* beta-Si3N4 in P63/m, As on N's site, 6h N site, charge +2, As relaxed off the site, like an interstitial beside a vacancy: r2SCAN distance from As to Si (the 2 nearest Si among the neighbors of As and of its starting site) 2.31 Å, stretching force constant between As and Si (the 2 nearest Si among the neighbors of As and of its starting site) 10.8 eV/Å², distance from As to Si (the 3rd nearest Si among the neighbors of As and of its starting site) 2.78 Å, stretching force constant between As and Si (the 3rd nearest Si among the neighbors of As and of its starting site) 3.9 eV/Å²
* 4H-SiC in P63mc, As on C's site, 4H polytype, hexagonal (h) C site, charge +1: PBEsol distance from As to Si (the 3 nearest Si) 2.19 Å, stretching force constant between As and Si (the 3 nearest Si) 15.7 eV/Å², distance from As to Si (the 4th nearest Si) 2.21 Å, stretching force constant between As and Si (the 4th nearest Si) 14.3 eV/Å²